Calculated properties

Q: What does r2SCAN+rVV10 give for a neutral Bi atom on Ge's site in H-passivated Ge(001)-(2×1) (1.28 nm² surface cell) (remark: this method missed its lab check; a structure isn't fully relaxed)?
A: The segregation energy from the ninth atomic layer to the second atomic layer (negative if favourable) is -0.28 eV.

Q: What does r2SCAN+rVV10 give for a neutral Al atom on Si's site in 2×1-reconstructed clean Si(001) surface at −3.0% biaxial in-plane strain (2.22 nm² surface cell) (remark: this method missed its lab check; includes a rearrangement of the surface; may include the trapping of the dopant's carrier)?
A: The segregation energy from the ninth atomic layer to the second atomic layer (negative if favourable) is -0.64 eV, the segregation energy from the ninth atomic layer to the third atomic layer (under a dimer row) (negative if favourable) is -0.76 eV and the segregation energy from the ninth atomic layer to the fourth atomic layer (under a dimer row) (negative if favourable) is -0.21 eV.

Q: What does HSE06-D3(BJ)//r2SCAN+rVV10 give for a neutral Sb atom on Si's site in 2×1-reconstructed clean Si(001) surface at +3.0% biaxial in-plane strain (2.51 nm² surface cell) (remark: r2SCAN+rVV10 missed its lab check; a bare dimer is flat rather than buckled in some state; its electronic state is in doubt; on this stretched face a flat dimer may be lower; the reference has a trapped carrier, so it depends on that one's depth)?
A: The segregation energy from the ninth atomic layer to the second atomic layer (negative if favourable) is -0.41 eV, the segregation energy from the ninth atomic layer to the third atomic layer (between the dimer rows) (negative if favourable) is -0.32 eV, the segregation energy from the ninth atomic layer to the fourth atomic layer (between the dimer rows) (negative if favourable) is -0.28 eV, the segregation energy from the ninth atomic layer to the fourth atomic layer (under a dimer row) (negative if favourable) is -0.23 eV and the segregation energy from the ninth atomic layer to the sixth atomic layer (negative if favourable) is -0.14 eV.

Q: What does HSE06-D3(BJ)//r2SCAN+rVV10 give for a neutral N atom on Si's site in 2×1-reconstructed clean Si(001) surface at −1.5% biaxial in-plane strain (2.29 nm² surface cell) (remark: r2SCAN+rVV10 missed its lab check; includes a rearrangement of the surface; its electronic state is in doubt; the dopant has lost some of that site's bonds)?
A: The segregation energy from the ninth atomic layer to the second atomic layer (negative if favourable) is -0.87 eV.

Task: estimate the rev-vdW-DF2//r2SCAN+rVV10 result for a neutral Ga atom on Si's site in clean Si(001)-2×1 with a lateral cell of four dimers (1.18 nm² surface cell) (remark: r2SCAN+rVV10 missed its lab check; includes a rearrangement of the surface; may include the trapping of the dopant's carrier).
Answer: segregation energy from the ninth atomic layer to the second atomic layer (negative if favourable) -0.38 eV

Q: What does r2SCAN+rVV10 give for a neutral Se atom on Ge's site in Cl-passivated Ge(001)-(2×1) (1.28 nm² surface cell) (remark: this method missed its lab check)?
A: The segregation energy from the ninth atomic layer to the second atomic layer (negative if favourable) is -0.43 eV, the segregation energy from the ninth atomic layer to the third atomic layer (between the dimer rows) (negative if favourable) is -0.14 eV, the segregation energy from the ninth atomic layer to the fourth atomic layer (between the dimer rows) (negative if favourable) is -0.15 eV, the segregation energy from the ninth atomic layer to the fourth atomic layer (under a dimer row) (negative if favourable) is -0.01 eV, the segregation energy from the ninth atomic layer to the sixth atomic layer (negative if favourable) is -0.01 eV and the segregation energy from the ninth atomic layer to the top atomic layer, with that site's Cl gone to the gas as ½ Cl2 (negative if favourable) is 0.14 eV.

Task: estimate the RPBE//r2SCAN+rVV10 result for a neutral N atom on Ge's site in H-covered Ge(001)-2×1 (1.28 nm² cell) (remark: r2SCAN+rVV10 missed its lab check; includes a rearrangement of the surface; may include the trapping of the dopant's carrier).
Answer: segregation energy from the ninth atomic layer to the second atomic layer (negative if favourable) -0.57 eV, segregation energy from the ninth atomic layer to the third atomic layer (between the dimer rows) (negative if favourable) 0.37 eV and segregation energy from the ninth atomic layer to the fourth atomic layer (between the dimer rows) (negative if favourable) 0.26 eV

Q: What does RPBE//r2SCAN+rVV10 give for a neutral Te atom on Si's site in clean Si(001)-2×1, with its top layer of Sb (2.36 nm² cell) (remark: r2SCAN+rVV10 missed its lab check)?
A: The segregation energy from the ninth atomic layer to the second atomic layer (negative if favourable) is -0.82 eV, the segregation energy from the ninth atomic layer to the third atomic layer (between the dimer rows) (negative if favourable) is -0.10 eV, the segregation energy from the ninth atomic layer to the fourth atomic layer (under a dimer row) (negative if favourable) is 0.27 eV and the segregation energy from the ninth atomic layer to the sixth atomic layer (negative if favourable) is -0.05 eV.